Tl3OBr (space group Pnma) / DFT (r2SCAN) / density: 8.34 g/cm³ / energy above competing phases: 57 meV/atom / cohesive energy: 2.82 eV/atom
Li2HgO2 (space group I4/mmm) / r2SCAN+D4 / density: 7.18 g/cm³ / energy above competing phases: 112 meV/atom
ZrO(ClO2)2 (space group C2) / DFT (r2SCAN) / density: 2.91 g/cm³ / energy above competing phases: 338 meV/atom / cohesive energy: 3.91 eV/atom
Li2MgPb3 (space group Cmmm) / DFT (r2SCAN) / density: 7.74 g/cm³ / energy above competing phases: 8 meV/atom / cohesive energy: 2.47 eV/atom / states at Fermi level: 0.32 per eV per atom
LaY2IrCl3 (space group P21/m) / r2SCAN+rVV10 / density: 5.23 g/cm³ / cohesive energy: 5.36 eV/atom / states at Fermi level: 0.376 per eV per atom
Bi2TaO4(AsO4) (space group I-4) / DFT (r2SCAN) / density: 8.49 g/cm³ / energy above competing phases: 29 meV/atom / cohesive energy: 5.08 eV/atom
Sr2ZrO4 (space group Pbca) / DFT (r2SCAN) / density: 5.08 g/cm³ / energy above competing phases: 15 meV/atom / cohesive energy: 6.35 eV/atom
K2MgTiS4 (space group P2) / DFT (r2SCAN) / density: 2.64 g/cm³ / energy above competing phases: 74 meV/atom / cohesive energy: 4.03 eV/atom
La2LuAl (space group Cmcm) / DFT (r2SCAN) / density: 6.91 g/cm³ / energy above competing phases: 48 meV/atom / cohesive energy: 4.15 eV/atom / states at Fermi level: 1.07 per eV per atom
VSi (space group Cmcm) / DFT (r2SCAN) / density: 5.04 g/cm³ / energy above competing phases: 132 meV/atom / cohesive energy: 5.09 eV/atom / states at Fermi level: 0.74 per eV per atom
NbRu3C (space group Pm-3m) / DFT (r2SCAN) / density: 10.36 g/cm³ / energy above competing phases: 206 meV/atom / cohesive energy: 6.64 eV/atom / states at Fermi level: 0.70 per eV per atom
TlFe3Te3 (space group P2_1/m) / DFT (r2SCAN) / density: 7.34 g/cm³ / energy above competing phases: 41 meV/atom / cohesive energy: 3.40 eV/atom / states at Fermi level: 0.63 per eV per atom
Cu2CoAlO4 (space group P-3m1) / DFT (r2SCAN) / density: 5.85 g/cm³ / energy above competing phases: -1 meV/atom / cohesive energy: 5.13 eV/atom
LaTc4Si2 (space group Cmmm) / DFT (r2SCAN) / density: 8.11 g/cm³ / energy above competing phases: -88 meV/atom / states at Fermi level: 0.77 per eV per atom
cubic ZrN / DFT (r2SCAN) / density: 7.25 g/cm³ / cohesive energy: 7.17 eV/atom / states at Fermi level: 0.33 per eV per atom; vs expt.: density = 7.09 g/cm³ (cubic, 298 K), cohesive energy = 7.25 eV per atom (NaCl type)
ReO3 (space group P6/mmm) / DFT (r2SCAN) / density: 6.74 g/cm³ / energy above competing phases: 71 meV/atom / cohesive energy: 5.71 eV/atom / states at Fermi level: 0.45 per eV per atom; vs expt.: ReO3 (Pm-3m): density = 7.43 g/cm³
MgBe13 (space group Fm-3c) / DFT (r2SCAN) / density: 1.83 g/cm³ / energy above competing phases: 0 meV/atom / cohesive energy: 3.65 eV/atom / states at Fermi level: 0.10 per eV per atom; vs expt.: density = 1.788 g/cm³ (X-ray density)
HgNiS2 (space group P21/c) / r2SCAN+rVV10 / density: 7.28 g/cm³ / energy above competing phases: 77 meV/atom / cohesive energy: 3.25 eV/atom
NaSCN (space group Pca2_1) / DFT (PBEsol) / density: 1.88 g/cm³; vs expt.: NaSCN (Pnma): density = 1.7 g/cm³
L21 LaCu2In / DFT (r2SCAN) / density: 7.86 g/cm³ / energy above competing phases: 62 meV/atom / cohesive energy: 3.82 eV/atom / states at Fermi level: 0.36 per eV per atom
CaSnP2 (space group I-42d) / DFT (r2SCAN) / density: 3.40 g/cm³ / energy above competing phases: 124 meV/atom / cohesive energy: 3.63 eV/atom
ThNi2Be2C (space group I4/mmm) / DFT (r2SCAN) / density: 8.19 g/cm³ / cohesive energy: 5.35 eV/atom / states at Fermi level: 0.273 per eV per atom
K2TaSbO6 (space group Imma) / DFT (r2SCAN) / density: 5.41 g/cm³ / energy above competing phases: 27 meV/atom / cohesive energy: 5.25 eV/atom
TlGe3TeBr5 (space group P3m1) / optB86b-vdW / density: 5.22 g/cm³ / energy above competing phases: 94 meV/atom